GGA-PBEsol gives rhombohedral IrO3 (#167) a mean density of states in a window of roughly ±0.4 eV centred on EF of 0.549 states/eV per atom.
r²SCAN+rVV10 gives Hf2ZrTi3N6 (C2/m) (at 3 GPa) a mean density of states in a window of roughly ±0.4 eV centred on EF of 0.375 states/eV per atom.
r²SCAN predicts that rhombohedral Y2Co3Al (#166) has a mean density of states in a window of roughly ±0.4 eV centred on EF of 1.032 states/eV per atom and a highest Gamma-point phonon wavenumber of the calculated cell of 364.0 1/cm.
r²SCAN gives tetragonal Sc3Ti3Ru2Al4 (#139) (strained +2.25% in shear between [100] and [001]) a mean density of states in a window of roughly ±0.4 eV centred on EF of 0.725 states/eV per atom, a strain energy of 2.172 meV/atom and a σ_shear of 1.872 GPa.